Q: What does DFT-HSE06 give for the neutral Al self-interstitial in CaAl2Si2 (space group P63/mmc) (30-site supercell, all Δμ = 0 relative to the elemental phases) (remark: doubtful: it includes the strain energy of another functional's geometry)?
A: The E_f is 1.42 eV.

Q: What does DFT-HSE06 give for a neutral Zr-site vacancy in ZrTiSb2 (space group P21) (32-site supercell, all Δμ = 0 relative to the elemental phases) (remark: doubtful: it includes the strain energy of another functional's geometry)?
A: The E_f is 2.95 eV.